First-principles data

r2SCAN+U gives LaMn2O12Sr3Ti2 (R-3m) a bulk modulus B_0 of 183 GPa.
DFT (r2SCAN) predicts that Ca3SrZn (Cm) has a (ρλ)_max (worst transport axis) of 59.4 ×10⁻¹⁶ Ω m² and a spin polarization of the current of -24 %.
r2SCAN+rVV10 gives AsLa6P2Te3 (C2/m) a free-carrier plasma energy without interband screening of 3.01 eV, a lowest of the three principal unscreened plasma energies of 2.49 eV, a position of the lowest plasmon resonance of 1.43 eV, a width Δ(ħω) of the transparency band above the plasmon of 0.43 eV, a solar absorptance α_s (opaque) of 64 % and a visible transmittance T_vis at a film thickness of 10 nm of 63 %.
DFT (r2SCAN) gives HfTaSn (I4/mmm) a bulk modulus B_0 of 142 GPa.